When the band of the antisymmetric N-C stretch of CH2 bonded to C and N (mixed with the rock of CH3 bonded to C; rock of CH2 bonded to C and N; one mode per cell) at the reacting site after the step O-H* + SiMe3(NEt2) → O-SiMe2(NEt2)* + CH4 on amorphous SiO₂ with a surface OH density of 4.1 nm⁻² (cell covering 1.5 square nanometres) is calculated with r²SCAN+rVV10 (remark: such values missed their lab check in r2SCAN+rVV10; one small patch, and a learned potential made the glass; the product may have lower forms), the harmonic vibrational wavenumber ν̃ is 1164 cm^-1. We ran rev-vdW-DF2 on the band of the scissor of NH2 bonded to Si (7 modes per cell) at the reacting site before the step N-H* + HfI4 → N-HfI3* + HI on NH₂/NH-terminated β-Si₃N₄(0001) (6.0 NH₂ nm⁻², 6.0 NH nm⁻²) (cell covering 1.5 square nanometres) (remark: such values missed their lab check in r2SCAN+rVV10) and found that its intensity-weighted harmonic frequency ΣI_iω_i/ΣI_i is 1486 cm^-1. When the band of the twist of CH2 bonded to two Mo and O (one mode per cell) at the reacting site after the step OMe* → H2C=O* + H* (earlier: OMe is adsorbed alone) on bare molybdenum (110) substrate (cell covering 1.1 square nanometres) is calculated with GGA-PBEsol (remark: such values missed their lab check in r2SCAN+rVV10; the product may have lower forms), the harmonic vibrational wavenumber ν̃ is 1026 cm^-1. We ran rev-vdW-DF2 on the band of the rock of SiH2 bonded to two O (mixed with the skeletal bend at SiH2 bonded to two O; one mode per cell) at the reacting site after the step O-H* + O-SiH3* → (O)2SiH2* + H2 (earlier: SiH3(NiPr2) binds at O-H and loses NiPr2 as HNiPr2) on amorphous InGaZnO₄ with a surface OH density of 6.9 nm⁻² (cell covering 1.2 square nanometres) (remark: such values missed their lab check in r2SCAN+rVV10; one small patch, and a learned potential made the glass; the product may have lower forms) and found that its harmonic vibrational wavenumber ν̃ is 666 cm^-1. When the band of the bend of OH bonded to two Hf (the lower in wavenumber of 2 such; one mode per cell) at the reacting site before the step O-H* + Ru(EtCp)(dmpd) → O-Ru(EtCp)* + Hdmpd (dmpd = 2,4-dimethylpentadienyl) on hydroxylated m-HfO₂(-111) with 2.3 terminal and 2.3 bridging OH groups per nm² (cell covering 1.3 square nanometres) is calculated with GGA-PBEsol (remark: such values missed their lab check in r2SCAN+rVV10), the harmonic vibrational wavenumber ν̃ is 1022 cm^-1. We ran r²SCAN+rVV10 on the band of the rock of CH3 bonded to N (mixed with the bend of CH bonded to two C and Hf; antisymmetric N-C stretch of CH3 bonded to N; the 2nd highest in wavenumber of 3 such; 8 modes per cell) at the reacting site after the step HfCp(NMe2)3 → Hf(C5H5)(NMe2)2* + NMe2* on clean (100) face of silicon with p(2×2)-ordered buckled dimers (cell covering 1.2 square nanometres) (remark: the product may have lower forms) and found that its intensity-weighted harmonic frequency ΣI_iω_i/ΣI_i is 1125 cm^-1 and its harmonic freq. (deuterated, H → D) is 987 cm^-1. When the band of the umbrella of CH3 bonded to Si (2 modes per cell) at the reacting site after the step SiMe2(NMe2)2 → SiMe2(NMe2)* + NMe2* on bare α-Al2O3(0001) (1.4 nm² cell) is calculated with GGA-PBEsol (remark: such values missed their lab check in r2SCAN+rVV10; other bonds also changed, which the equation doesn't show; the product may have lower forms), the intensity-weighted harmonic frequency ΣI_iω_i/ΣI_i is 1223 cm^-1. We ran PBEsol at r²SCAN's lattice on Sc on Zr's site next to Si on Zr's site in monoclinic ZrO2 in P21/c (charge -1, C1 symmetry, local vibrational mode: the highest of 3) (remark: its lab check passed, but had no case like this) and found that its ω_harm is 874 cm^-1.